Calculated properties

CrF6Hf (I4/mmm, #139) (under 9 GPa) was studied in HSE06 (remark: doubtful), where its calculated band-gap energy equals 2.89 eV.

Within HSE06, AlSiZr6 (P-6m2, #187) is found to have a calculated band-gap energy of 0.00 eV.

Within HSEsol, Co2Ga4IrPd (C2/m, #12) (R-3m ordering) is found to have a calculated band-gap energy of 0.00 eV.

Pb6S2SeTe3 (Pmmm, #47) (under biaxial strain of -1.5% in the (001) plane) was studied in HSE06, where its calculated band-gap energy equals 0.23 eV.

ordered Nb3In0.5Ga0.5 (Pm-3, #200) was studied in HSE03, where its calculated band-gap energy equals 0.00 eV.

Within HSE06, ordered Sn0.75Ge0.25Te (P2/c, #13) (uniaxial strain ∥ [001]: +3%, transverse dimensions constant) is found to have a calculated band-gap energy of 0.37 eV.

Li14Mn2O9 (P-3, #147) (under biaxial strain of +1% in the (0001) plane) was studied in AM05, where its calculated band-gap energy equals 1.86 eV.

In the lab, CuRh2S4 (Fd-3m) shows a band gap of 0 eV (a metal, no gap). spinel CuRh2S4 (Fd-3m) was studied in PBEsol+DMFT, where its calculated band-gap energy equals 0.00 eV.

Within SCAN0, Sc6WO12 (R-3) (+2% uniaxial strain along [1-100]) is found to have a calculated band-gap energy of 5.71 eV.

Ba2BrCINP (Pm, #6) was studied in HSE06, where its calculated band-gap energy equals 3.67 eV.

Within HSE06, CoIn2O6Ti (R3, #146) (under biaxial strain of +1.5% in the (0001) plane) is found to have a calculated band-gap energy of 2.88 eV.

Within N12-SX, AcAuO6Te (P312, #149) (remark: doubtful: a missing or small moment may come from starting with too little spin, or none) is found to have a calculated band-gap energy of 0.00 eV.